Computed values

DD-RSH-CAM gives C(Te) in ordered Mg0.75Cd0.25Te (P-43m) (ordered alloy) (remark: this charge state isn't settled) a distance from the C atom to its nearest neighbour, Te (charge +3) of 2.16 Å, a displacement of the C atom from the lattice site (charge +3) of 2.08 Å, a distance from the C atom to its nearest neighbour, Te (charge +2) of 2.05 Å, a displacement of the C atom from the lattice site (charge +2) of 1.37 Å, a distance from the C atom to its nearest neighbour, Te (charge +1) of 2.16 Å and a displacement of the C atom from the lattice site (charge +1) of 1.32 Å.